First-principles data

compound	space group	system	theory	energy of formation [eV]
Be2CdGe5As2Te2	P-4m2	neutral Ge vacancy, Ge-rich	r2SCAN+rVV10	2.66
A15 Ta3Si	Pm-3n	neutral Ta vacancy (V_Ta), under tantalum-rich conditions	DFT-r2SCAN	2.08